{"compound": "low-density a-InGaZnO₄ model with ρ = 4.75 g·cm⁻³", "system": "H atom (neighbours Zn at 1.78 Å (which has 4 O), In at 1.84 Å (4 O); nearest O at 2.58 and 2.61 Å) at an O vacancy holding two H (charge 0; as two H on metals; the missing O was bonded to 2 In and 1 Zn; nearest metals In at 2.1 Å, In at 2.5 Å, Zn at 2.5 Å, Zn at 2.6 Å and Zn at 3.7 Å)", "method": "HSE06 on r²SCAN geometries", "remark": "such values missed their lab check, which had only other elements; a learned potential made the glass", "electric quadrupole coupling constant C_Q of the ²H nucleus [MHz]": 0.045, "quadrupole asymmetry parameter η": 0.69}
{"compound": "Ca2Ir2Si", "space_group": "C2/c", "system": "r2SCAN structure, axes b < c < a", "method": "LAK", "mean Fermi velocity v_F [×10⁵ m/s]": 5.06}
{"compound": "gas-phase dissociative ionization e⁻ + Cr(acac)3 → Cr(acac)2⁺ + acac + 2 e⁻", "system": "acac: acetylacetonato", "method": "B2GP-PLYP-D3(BJ)//ωB97X-D3(BJ)", "remark": "not checked against measurements", "0 K thermochemical threshold energy [eV]": 9.96}
{"compound": "zinc-blende carborundum", "system": "Be_Si center, net charge -1, 1 unpaired e⁻, 1E20 defects/cc, free-carrier scattering omitted", "method": "PBEsol (partly with r²SCAN force constants) + T-matrix and Boltzmann transport", "remark": "the same calculation in r2SCAN missed its lab check on dopants that give free carriers; leaves out scattering by the defect's spin or reorientation; from a small supercell, whose images affect the defect strongly; sensitive to a small gap between the defect's levels", "average phonon-defect scattering rate at 2 THz due to the mass difference only [ns⁻¹]": 0.034, "average phonon-defect scattering rate at 3 THz due to the mass difference only [ns⁻¹]": 0.17, "average phonon-defect scattering rate at 4 THz due to the mass difference only [ns⁻¹]": 0.56, "average phonon-defect scattering rate at 6 THz due to the mass difference only [ns⁻¹]": 3.0, "average phonon-defect scattering rate at 8 THz due to the mass difference only [ns⁻¹]": 12, "average phonon-defect scattering rate at 12 THz due to the mass difference only [ns⁻¹]": 78}
{"compound": "CH3CH2CH2CH3 adsorbed on Rh(211)", "method": "r²SCAN+rVV10//rev-vdW-DF2", "remark": "the same calculation in rev-vdW-DF2 missed its lab check on binding energies; the slab's lower magnetic state isn't used", "G_ads (harmonic), 10 Pa, 200 °C [eV]": 0.25, "G_ads (harmonic), 10 Pa, 300 °C [eV]": 0.48, "G_ads (harmonic), 10 Pa, 400 °C [eV]": 0.70}
{"compound": "tantalum trialuminide", "space_group": "#139", "system": "Taᵢ center, Al3Ti-type structure", "method": "r²SCAN + dilute-defect thermodynamics", "remark": "not checked against measurements; a host atom left its site as it relaxed; may not be converged with the cell's size", "low-temperature effective formation energy at exact stoichiometry [eV]": 5.48}
{"compound": "P21/c HfO₂ with 6.25% of the cations replaced by Ba, charge-balanced by O vacancies at 3.12% site concentration", "system": "epitaxial constraint: polar phase (001), biaxial strain 0%, orientation of lowest energy for this phase, 1 SQS, Hf₃₀Ba₂O₆₂", "method": "HSE06 on r²SCAN+rVV10 geometries", "remark": "not checked against measurements", "computed VBM–CBM gap (counting any defect levels) [eV]": 4.99}
{"compound": "clean W(110) surface", "system": "reaction Hf(NEtMe)4 → C12H31HfN4* + H* (by C-H scission; Hf(NEtMe)4 = tetrakis(ethylmethylamido)hafnium) at a full inhibitor layer of butanal (bound by butanal → C4H7O* + ½ H2; 4.0 per nm²), surface cell area 1.48 nm², p = 10 Pa", "method": "transition-state theory on optB88-vdW//r²SCAN+rVV10", "remark": "not checked against measurements; an unconfirmed saddle; assumes that the H is carried off; with estimated vibrations", "log10 of the net rate per site in s⁻¹ at 150 °C, ignoring competing reactions": -20.0, "log10 of the net rate per site in s⁻¹ at 250 °C, ignoring competing reactions": -17.6, "log10 of the net rate per site in s⁻¹ at 350 °C, ignoring competing reactions": -15.9}
{"compound": "Al5W", "space_group": "P6322", "system": "interstitial W", "method": "PBEsol + transition-state theory with r²SCAN vibrations", "remark": "the same calculation in r2SCAN missed its lab check on diffusion in compounds; its lowest form is W on Al's site plus Al interstitial; a lower path may exist; may depend on the cell's size", "log10 of the basal-plane defect diffusion coefficient in cm²/s at 300 °C": -11.7}
{"compound": "Zr", "space_group": "P63/mmc", "system": "interstitial C at the I2 stacking fault on (0001)", "method": "PBEsol on r²SCAN geometries", "remark": "not checked against measurements", "defect–fault interaction energy at the energetically preferred fault site, negative if attractive [eV]": -0.004}
{"compound": "an adatom of Sn on free-standing monolayer SnSe (puckered)", "method": "HSE06", "remark": "an unsure charge correction; a charge is only barely stable; such values missed their lab check", "(1−/2−) charge transition level above the VBM [eV]": 1.57, "(1−/2−) charge transition level below the CBM [eV]": 0.03, "ε(-1/-2) − E_vac [eV]": -3.20}
{"compound": "nitrogen substituting for oxygen in amorphous indium gallium oxide with In:Ga = 1:2", "method": "r2SCAN", "remark": "a learned potential made the glass; not checked against measurements, and a related check on crystals missed; a single hole may be bound too weakly", "standard deviation among sites of the thermodynamic charge transition level (+1/0) [eV]": 0.42, "standard deviation among sites of the thermodynamic charge transition level (0/-1) [eV]": 0.55, "standard deviation over sites of the (+1/0) transition level above the valence band maximum [eV]": 0.45, "standard deviation over sites of the (0/-1) transition level above the valence band maximum [eV]": 0.53}